* Al$_{8}$Fe$_{4}$Np [I4/mmm]: HSE N(E) within ~0.4 eV of E$_{F}$ 0.346 states/eV per atom, degree of spin polarisation around E$_{F}$ -19.26 %, maximum local spin moment 3.524 μ_B
* Ga$_{3}$InN$_{2}$As$_{2}$ [Pm], neutral As-on-N antisite defect (As$_\text{N}$) (next to 3 Ga and 1 In), simulation box of 32 atoms: BEEF-vdW N(E) within ~0.4 eV of E$_{F}$ 0.082 states/eV per atom
* Al$_{4}$CuRu$_{3}$ [P4/mmm]: r²SCAN N(E) within ~0.4 eV of E$_{F}$ 0.378 states/eV per atom
* HfSc5Ru4Ni2 [I4/mmm]: r²SCAN N(E) within ~0.4 eV of E$_{F}$ 0.404 states/eV per atom, Voigt–Reuss–Hill shear modulus 70.32 GPa, Young's modulus E in the Hill approximation 182.0 GPa, highest phonon frequency at q = 0 for the cell used in the calculation 302.6 cm^-1, energy relative to the composition-weighted average of Sc$_{3}$Ru$_{2}$Ni and Hf$_{3}$Ru$_{2}$Ni in their P4/mmm forms -39.76 meV atom⁻¹, Poisson's ratio ν$_{H}$ in the Hill approximation 0.294
* MnPd$_{2}$Te$_{4}$ [I4$_{1}$/amd], As replacing Te (As$_\text{Te}$), sublattice concentration 1/16: HSE03 N(E) within ~0.4 eV of E$_{F}$ 0.507 states/eV per atom, degree of spin polarisation around E$_{F}$ -13.90 %, cell spin magnetic moment 15.99 μ_B, maximum local spin moment 4.492 μ_B
* Al$_{4}$ZrHf [F$\bar{4}$3m], Sc replacing Zr (Sc$_\text{Zr}$), sublattice concentration 1/4: DFT-LDA N(E) within ~0.4 eV of E$_{F}$ 0.396 states/eV per atom
* RuThSi$_{3}$ [I4mm]: GGA-PBEsol N(E) within ~0.4 eV of E$_{F}$ 0.393 states/eV per atom
* AuSeO4 [I-4]: GGA-PBEsol (remark: doubtful: the average over energy may be far from the value at the Fermi level itself, and can even change the other way) N(E) within ~0.4 eV of E$_{F}$ 0.461 states/eV per atom
* AlZr$_{4}$N$_{3}$ [P6$_{3}$/mmc], S replacing N (S$_\text{N}$) (site 1 of 2), sublattice concentration 1/18: DFT-LDA N(E) within ~0.4 eV of E$_{F}$ 0.293 states/eV per atom
* MgPd4As2 [P1]: HSE N(E) within ~0.4 eV of E$_{F}$ 0.301 states/eV per atom
* AgPd$_{3}$Ba$_{2}$Sb$_{4}$ [P$\bar{4}$m2], neutral H interstitial (H$_\text{i}$), simulation box of 30 atoms: HISS N(E) within ~0.4 eV of E$_{F}$ 0.339 states/eV per atom
* Ga$_{2}$Au$_{2}$Ba [I4/mmm], neutral vacancy on the Ga sublattice (V$_\text{Ga}$), simulation box of 25 atoms: HSE N(E) within ~0.4 eV of E$_{F}$ 0.458 states/eV per atom